M06-2X run on hexagonal tungsten silicide, +1% strain applied along the [0001] axis finished: theoretical direct band gap = 3.300 eV, median energy of optical excitations = 6.594 eV
HSE06 hybrid DFT run on CsScMnI6 (#149) finished: theoretical E_gap = 3.20 eV